Calculated properties

## C6H4BBrO2 [C2/c]
HSE06+D3 results
mean electron mass: 1.57 electron masses

## C3 Ge12 Si1 [R3m]
r2SCAN meta-GGA results
volume: 18 Å³ per atom

## rutile ruthenium oxide
DFT (PBEsol) results
energy of formation: -1.2 eV per atom
expt.: formation enthalpy -72.8 kcal/mol, or -1.05 eV/atom (298 K)

## YScCS [P63mc]
r2SCAN meta-GGA results
density: 4.279 g/cm³
mean distance to the nearest neighbour: 2.489 Å
lattice constant a: 3.583 Å
lattice constant c: 12.42 Å
mean distance from the S site to its 6 nearest neighbours: 2.759 Å